TaNbC (Pnma) was studied in GGA-PBEsol, where its volume equals 13.7 Å³/atom.
Within r²SCAN, AlHSiO4 (P2/m, monoclinic) is found to have a density of 3.93 g/cm³, an energy above competing phases of 145 meV/atom and a cohesive energy of 5.71 eV/atom. As measured, AlHSiO4 (phase Egg, P21/c) has a density of 3.84 g/cm³.